Task: estimate the r²SCAN+U result for pyrochlore Mn$_{2}$Sb$_{2}$O$_{7}$.
Answer: O 2p orbital occupancy per atom 5.1 and normalized first moment of the occupied O 2p projected density of states about the VBM -4.18 eV

Task: estimate the r²SCAN+rVV10 result for La$_{5}$IrS$_{4}$ (I4/m).
Answer: S 3p orbital occupancy per atom 4.5 and sulfur 3p band centre (filled states only, Fermi level at zero) -4.33 eV

Task: estimate the r²SCAN result for SrCa$_{14}$Y (Amm2).
Answer: Y 4d orbital occupancy per atom 2.3 and yttrium 4d band centre (filled states only, Fermi level at zero) -0.62 eV

Q: What does r²SCAN+U+rVV10 give for RbMnInI$_{4}$ (P2$_{1}$/m)?
A: The In 5p orbital occupancy per atom is 0.9, the I 5p orbital occupancy per atom is 5.5 and the normalized first moment of the occupied I 5p projected density of states about the VBM is -1.62 eV.

Task: estimate the r²SCAN+rVV10 result for CoC4N2H4Cl2 (Cmmm).
Answer: Co 3d orbital occupancy per atom 7.3, normalized first moment of the occupied Co 3d projected density of states about the VBM -2.00 eV, C 2p orbital occupancy per atom 2.4, normalized first moment of the occupied C 2p projected density of states about the VBM -5.68 eV, N 2p orbital occupancy per atom 3.2 and normalized first moment of the occupied N 2p projected density of states about the VBM -5.17 eV

Task: estimate the r²SCAN+U result for K2AgPu3O12 (R-3m).
Answer: K 3p orbital occupancy per atom 6.0, normalized first moment of the occupied K 3p projected density of states about the VBM -11.74 eV, Ag 4d orbital occupancy per atom 9.9, normalized first moment of the occupied Ag 4d projected density of states about the VBM -1.35 eV, Pu 6d orbital occupancy per atom 1.6 and normalized first moment of the occupied Pu 6d projected density of states about the VBM -3.59 eV

Q: What does r²SCAN give for La$_{3}$MgAg$_{4}$ (P4/mmm)?
A: The La 5d orbital occupancy per atom is 2.4, the lanthanum 5d band centre (filled states only, Fermi level at zero) is -1.68 eV, the La 4f orbital occupancy per atom is 0.1, the lanthanum 4f band centre (filled states only, Fermi level at zero) is -1.52 eV, the Ag 4d orbital occupancy per atom is 9.8 and the silver 4d band centre (filled states only, Fermi level at zero) is -5.09 eV.

Q: What does r²SCAN give for FeNiGaAl (Pmmm)?
A: The Ga 4p orbital occupancy per atom is 2.5, the gallium 4p band centre (filled states only, Fermi level at zero) is -4.20 eV, the Al 3p orbital occupancy per atom is 2.3 and the aluminum 3p band centre (filled states only, Fermi level at zero) is -4.19 eV.

Q: What does r²SCAN give for TiNiCuGa (F-43m)?
A: The Ga 4s orbital occupancy per atom is 1.2, the gallium 4s band centre (filled states only, Fermi level at zero) is -7.60 eV, the Ga 4p orbital occupancy per atom is 2.9 and the gallium 4p band centre (filled states only, Fermi level at zero) is -3.54 eV.

Task: estimate the r²SCAN result for PbSn(PO$_{4}$)$_{2}$ (P2$_{1}$/c).
Answer: Sn 5p orbital occupancy per atom 0.9, normalized first moment of the occupied Sn 5p projected density of states about the VBM -5.62 eV, P 3p orbital occupancy per atom 1.1, normalized first moment of the occupied P 3p projected density of states about the VBM -4.98 eV, O 2p orbital occupancy per atom 5.0 and normalized first moment of the occupied O 2p projected density of states about the VBM -2.71 eV

Q: What does r²SCAN+rVV10 give for RbTlSe$_{3}$ (Cmc2$_{1}$)?
A: The Rb 4p orbital occupancy per atom is 6.0, the normalized first moment of the occupied Rb 4p projected density of states about the VBM is -10.99 eV, the Tl 6s orbital occupancy per atom is 1.9, the normalized first moment of the occupied Tl 6s projected density of states about the VBM is -4.60 eV, the Tl 6p orbital occupancy per atom is 1.0 and the Se 4p orbital occupancy per atom is 4.4.

Q: What does r²SCAN+U give for CuNi(SO$_{4}$)$_{2}$ (P2$_{1}$/c)?
A: The Cu 3d orbital occupancy per atom is 9.2, the normalized first moment of the occupied Cu 3d projected density of states about the VBM is -3.35 eV, the Ni 3d orbital occupancy per atom is 8.2, the normalized first moment of the occupied Ni 3d projected density of states about the VBM is -2.38 eV, the S 3p orbital occupancy per atom is 1.2 and the normalized first moment of the occupied S 3p projected density of states about the VBM is -6.52 eV.

Q: What does r²SCAN+U give for orthoferrite EuFeO3 (Pnma)?
A: The O 2p orbital occupancy per atom is 5.0 and the normalized first moment of the occupied O 2p projected density of states about the VBM is -2.59 eV.

Q: What does r²SCAN give for TiNbMnFe (F-43m)?
A: The Fe 3d orbital occupancy per atom is 6.9 and the iron 3d band centre (filled states only, Fermi level at zero) is -2.23 eV.

Q: What does r²SCAN give for LaScMgZn (P4mm)?
A: The Zn 3d orbital occupancy per atom is 9.9 and the zinc 3d band centre (filled states only, Fermi level at zero) is -7.17 eV.

Q: What does r²SCAN give for KNbF$_{6}$ (P4$_{2}$/mcm)?
A: The K 3p orbital occupancy per atom is 6.0, the normalized first moment of the occupied K 3p projected density of states about the VBM is -8.40 eV, the Nb 4d orbital occupancy per atom is 2.2, the normalized first moment of the occupied Nb 4d projected density of states about the VBM is -2.72 eV, the F 2p orbital occupancy per atom is 5.5 and the normalized first moment of the occupied F 2p projected density of states about the VBM is -1.17 eV.